First-principles data

Compound, System, Functional, "Diffusion barrier of potassium vacancies along the easiest route, computed with a machine-learning force field (MLFF) [eV]"
orthorhombic KAlO₂, "ion: K, by: vacancy, directions: 1", a learned potential (on structures that it relaxed and DFT didn't), 0.11